First-principles data

* Al2TaNbO8 (Immm): DFT-r2SCAN crystal density 6.113 g/cc, mean NN distance 1.938 Å, unit cell dimension a 5.978 Å, b lattice parameter 6.381 Å, unit-cell parameter c 6.492 Å, average Al-site bond length (6 nearest neighbors) 1.932 Å
* NiAs-type CrSe (P63/mmc), +5.4% shear strain between [1-100] and [0001]: DFT-PBE (remark: not the ground state) mean NN distance 2.605 Å, shortest bond length from Se to its first coordination sphere 2.598 Å, maximum first-shell bond length around selenium 2.736 Å